First-principles data

formula  symmetry  system  functional  remark  result
non-crystalline SiO₂ with 4.1 surface OH groups per square nanometer  -  bis(ethylcyclopentadienyl)ruthenium adsorbed on a full inhibitor layer of butyltrihydroxysilane (bound by Si(nBu)(OH)3 + H* → SiC4H11O2* + H2O; 2.8 per nm²), at a gas pressure of 10 Pa, in a 1.45 nm² simulation cell  transition-state theory on HSE06-D3(BJ)//r²SCAN+rVV10  not checked against measurements; one patch of a glass that a learned potential made; the slab has a lower form; with estimated vibrations  common logarithm of the fraction of sites occupied by the intact molecule at equilibrium at 250 °C, disregarding reactions -6.7
pair of neutral H and In atoms in vacuum  -  lowest-energy state found, with respect to the isolated atoms  scalar-relativistic ωB97M-V  not checked against measurements  interatomic potential at 0.6 Å 64.54 eV; interatomic potential at 0.7 Å 38.82 eV; interatomic potential at 0.8 Å 23.85 eV; interatomic potential at 0.9 Å 14.51 eV; interatomic potential at 1 Å 8.404 eV; interatomic potential at 1.1 Å 4.348 eV
skutterudite NiSb₃  -  geometry optimized at the r²SCAN level  r²SCAN with spin–orbit coupling  -  ⟨vF⟩ 4.77 ×10⁵ m/s
SiF₃N(CH₃)₂* → SiF₂N(CH₃)₂* + F* on the Si-terminated C54-TiSi₂(111) surface  -  -  harmonic transition-state theory on RPBE//rev-vdW-DF2  the saddle is mainly another motion than the bond's breaking; the reactant is unbound in this method, so this means little  log10 of the forward rate constant in s⁻¹ at 200 °C -0.4; log10 of the forward rate constant in s⁻¹ at 300 °C 1.6; log10 of the forward rate constant in s⁻¹ at 400 °C 3.0
polar orthorhombic (Pca21) HfO2  -  clamped to the polar phase's (001) plane at 0% biaxial strain, in its own lowest orientation  r²SCAN+rVV10  not checked against measurements  calculated bandgap 4.97 eV
wurtzite aluminum nitride  No. 186  zirconium–vacancy complex (Zr_Al–V_N), lowest-energy configuration for each charge state  DD-r²SCAN  not checked against measurements  acceptor ionization energy (0/-) 4.83 eV; rate of change with pressure of ET − EV for the (0/-1) level 7 meV/GPa; rate of change with pressure of EC − ET for the (0/-1) level 36 meV/GPa
I adatom overlayer on Al/Sc-terminated Al₃Sc(111)  -  A = 1.16 nm²  optB88-vdW//rev-vdW-DF2  not checked against measurements  E_form per adsorbate (mean, 6.0 nm⁻², I2(g) reference) -1.76 eV; E_form per adsorbate (mean, 6.9 nm⁻², I2(g) reference) -1.68 eV; E_form per adsorbate (mean, 7.7 nm⁻², I2(g) reference) -1.51 eV
SiH₂I₂ on the hydroxylated (001) facet of anatase-phase TiO₂ carrying 4.7 terminal OH groups per nm²  -  coverage 0.78 per nm², reacted: split into SiH2I (on O) and I (on Ti), 1 I-Si bond opened  r²SCAN+rVV10  not checked against measurements; the real surface's reconstruction is left out; other products may be lower  reactive adsorption energy E_ads vs. gas-phase adsorbate (more negative = stronger binding) -1.28 eV
Ca-doped polar orthorhombic Hf₀.₅Zr₀.₅O₂ (Pca2₁) with Ca on 3.12% of cation sites and charge-compensating vacancies on 1.56% of O sites  -  εxx = εyy = +3% referred to the polar phase's (001) plane, this phase's own lowest-energy orientation, one SQS realization, Zr₁₆Hf₁₅CaO₆₃  r²SCAN+rVV10  -  CN_eff(Ca) 5.9; average bond length lav of Ca 2.324 Å; CN_eff(Hf) 6.4; average bond length lav of Hf 2.135 Å; CN_eff(Zr) 6.4; average bond length lav of Zr 2.151 Å
dissociative electron attachment to gas-phase HfCl₂Br₂ yielding Br⁻ and HfCl₂Br  -  -  CCSD(T)//ωB97X-D3(BJ)  not checked against measurements  thermochemical onset at 0 K 1.24 eV
clean (010) face of orthorhombic NiSi (Pnma, shortest axis b)  -  surface Ni atom (bonded to 5 Si, and to I of the adsorbate; level with the adsorbate-free surface's top heavy atom) beside reacted SiH2I2 (split into SiH2 (on Ni and Si), I (on Ni) and I (on Si)), surface coverage 0.89 nm⁻²  PBEsol ΔSCF on r²SCAN+rVV10 geometries  its lab check passed, but had no case like this; the thin slab distorts; the surface is metastable, as it has a lower form; other products may be lower  Ni 2p3/2 relative binding energy (substrate line set to zero) -1.00 eV
the reaction CH2CC* → CHCC* + H* on Sc/Si-terminated ScSi(010) (axes c < a < b)  -  -  harmonic transition-state theory on optB88-vdW//rev-vdW-DF2  the same calculation in rev-vdW-DF2 missed its lab check on barriers  log10 of the forward rate constant in s⁻¹ at 200 °C 1.6; log10 of the forward rate constant in s⁻¹ at 300 °C 3.7; log10 of the forward rate constant in s⁻¹ at 400 °C 5.2
amorphous InGaZnO4 (cooled at 270 K/ps)  -  O atom (bonded to 1 In, 1 Ga and 2 Zn at 1.89 to 2.35 Å), defect-free, quenched sample 2  LAK on r²SCAN geometries  such values missed their lab check; a learned potential made the glass  ¹⁷O quadrupole coupling C_Q (eQV_zz/h) 3.30 MHz
a-InGaZnO (In:Ga:Zn = 5:1:3)  -  O atom (of a hydroxyl; neighbours Ga at 1.92 Å (which has 4 O), Zn at 2.04 Å (4 O), In at 2.47 Å (6 O); H at 1.002 Å; 1.0 Å from the defect) at interstitial H (charge +1; as a hydroxyl; nearest metals Zn at 2.2 Å, Ga at 2.4 Å, In at 2.5 Å, In at 2.8 Å and In at 2.9 Å)  r²SCAN with a full core hole  such values missed their lab check; a learned potential made the glass  O K-edge XANES onset shift (same atom, with defect minus without) 1.90 eV; centre-of-gravity shift of the O K-edge absorption spectrum with respect to the same atom in the defect-free cell 0.81 eV
amorphous In-Ga-Zn oxide (In:Ga:Zn = 3:1:1)  -  O atom (bonded to 1 In, 1 Ga and 2 Zn; 2.77 Å from the defect) at an O vacancy holding one H (charge -1; as H on metal; the missing O was bonded to 2 In and 1 Zn; nearest metals Ga at 1.1 Å, Zn at 1.8 Å, Zn at 2.0 Å, In at 3.3 Å and Zn at 3.4 Å)  r2SCAN  such values missed their lab check; a learned potential made the glass; it may ionize in a larger cell; metals trap two of the electrons, and in HSE06 such forms are almost never as stable as charge +1  ¹⁷O quadrupole coupling C_Q (eQV_zz/h) 3.30 MHz; EFG asymmetry parameter η 0.89
clean Si0.25Ge0.75(001)-2×1  -  band of the Si-H stretch of SiH bonded to two Ge and Si (one mode per cell) at the reacting site after the step SiH4(g) → SiH3* + H* (at the two atoms of one dimer (bare Si and bare Si)), simulation cell of 2.5 nm²  r²SCAN+rVV10  the product may have lower forms  harmonic frequency 2152 cm^-1; fundamental frequency in the Morse oscillator model 2071 cm^-1; ω_harm (D in place of H) 1548 cm^-1
Ti2N  P42/mnm  interstitial W  RPBE on r²SCAN geometries  not checked against measurements; it pushes an atom of Ti off its site  heat of solution of W from bulk tungsten 6.31 eV
bare (110)-oriented Mo  -  band of the in-plane vibration of H bonded to three Mo (the lower in wavenumber of 2 such; one mode per cell) at the reacting site before the step F* + H* → HF (earlier: HF dissociates at a bond to H), simulation cell of 1.1 nm²  PBEsol  such values missed their lab check in r2SCAN+rVV10  harmonic frequency 810 cm^-1
silyl-transfer reaction HfI₄ + Si₂H₆ → Hf(SiH₃)I₃ + SiH₃I in the gas phase  -  -  CCSD(T)//ωB97X-D3(BJ)  not checked against measurements; its basis overbinds saddles with such heavy atoms, so the barrier is probably too low  activation enthalpy at 298 K relative to the separated reactants on the singlet surface 135.3 kJ mol⁻¹
amorphous In-Zn-O with In:Zn = 1:3  -  H atom (neighbours Zn at 1.64 Å (which has 3 O), In at 1.89 Å (5 O); nearest O at 2.59 and 2.64 Å) at an O vacancy holding one H (charge -1; as H on metal; the missing O was bonded to 2 In and 2 Zn; nearest metals Zn at 1.8 Å, In at 2.0 Å, In at 2.3 Å, Zn at 2.4 Å and Zn at 3.3 Å)  HSE06 on r²SCAN geometries  such values missed their lab check, which had only other elements; a learned potential made the glass; it may ionize in a larger cell; metals trap two of the electrons, and in HSE06 such forms are almost never as stable as charge +1  C_Q(²H) 0.078 MHz; EFG asymmetry parameter η 0.18
elementary step BH₂OC(CH₃)(CHC(CH₃)(O))* → BHOC(CH₃)(CHC(CH₃)(O))* + H* over the Ni(111) slab  -  -  harmonic transition-state theory on optB88-vdW//rev-vdW-DF2  the same calculation in rev-vdW-DF2 missed its lab check on barriers  log10 of the forward rate constant in s⁻¹ at 200 °C 13.0; log10 of the forward rate constant in s⁻¹ at 300 °C 13.1; log10 of the forward rate constant in s⁻¹ at 400 °C 13.1; log10 of the site-normalized backward rate constant in s⁻¹ at unit coverages, 300 °C 8.5; common logarithm of the reaction probability per molecule striking the surface from the gas at 300 °C 0.0
calcium fluoride (CaF₂)  No. 225  fluorite phase, (111)[11-2] shear deformation with the remaining strain components free to relax  r2SCAN  past the first instability in r2SCAN  ΔV/V0 at shear strain γ = 17.5% 1.4 %; ΔV/V0 at shear strain γ = 21% 2.3 %; ΔV/V0 at shear strain γ = 24.5% 3.6 %; ΔV/V0 at shear strain γ = 25.4% 4.1 %; ΔV/V0 at shear strain γ = 26.2% 4.6 %; ΔV/V0 at shear strain γ = 27.1% 5.1 %
SiO2 on Si(001)  -  O atom (bonded to 1 B at 1.37 Å and 1 Si at 1.65 Å with an angle of 131°; bonded to the added B; 2.0 Å into the amorphous SiO2 from the interface) at a Si dangling bond (backed by three O) with B in place of the Si (charge 0; 3.3 Å into the amorphous SiO2 from the interface) in a stack  HSE06 ΔSCF  atoms' shifts narrowly missed their lab check; one small model of the interface  O 1s XPS peak shift toward higher binding energy from the average position inside the amorphous SiO₂ before the defect is introduced -0.31 eV
Mo₃Al₈  No. 12  crystal structure from r2SCAN, cell edges b, a, c in order of increasing length  r²SCAN + Boltzmann transport with a constant mean free path  this method missed its lab check; its Fermi surface is small, so slight doping could change this greatly; it has a gap, or nearly one, in some functional, so may be no metal; a component's sign depends on the scattering that is assumed; the bands' parts of the mean Hall coefficient nearly cancel, so unequal scattering could change even its sign  direction-averaged initial slope dρ_H/dB of the ordinary Hall resistivity at 295 K (negative if electron-like) -130 ×10⁻¹⁰ m³/C